Computed values

Crystal; Symmetry; System; Theory; Remark; Result
AuGaTe3; No. 2; (001) facet, 12.5 Å slab; LDA; doubtful; work function 5.14 eV
Tl3FeCl5; Fmmm; Mn substituting for Tl (9-fold site), 1 in 12; HSE06; -; "calculated gap between filled and empty levels 0.048 eV; net spin moment of the cell 20 μB; largest spin moment on one atom 4.484 μB"
HfZr2Ag; No. 123; (110) facet, 6.7 Å slab; r2SCAN; -; "mean distance to the nearest neighbour 2.994 Å; distance between the film's outermost nuclei 4.458 Å; shortest distance between two atoms 2.918 Å"
monoclinic Cu2SiS3; No. 9; B(Si) center, on 1 of 6 sublattice sites; HSE06; doubtful: it includes the strain energy of another functional's geometry; substitution energy 1.50 eV
ordered TiMoS3.5Te0.5; No. 156; Bi(Ti) center (3-fold site), on 1 of 8 sublattice sites; OFR2; doubtful: it includes the strain energy of another functional's geometry; substitution energy 4.31 eV
Ni2AuAgSn4; No. 12; (010) facet, 4.1 Å slab; PBEsol; -; surface energy 0.96 J/m²
rock-salt InAs; Fm-3m; Ni substituting for In, 1 in 16; MACE-MPA-0 (machine-learned potential); -; substitution energy -0.30 eV
ordered Mg0.4Cd0.3Hg0.3S0.2Se0.8; No. 6; -; HSE06; -; "onset of strong absorption (10 per μm) 2.738 eV; reflectance at 589 nm 21.40 %; refractive index at 589 nm 2.688; extinction coefficient at 589 nm 0.278; refractive index at 193 nm 2.471; extinction coefficient at 193 nm 1.499"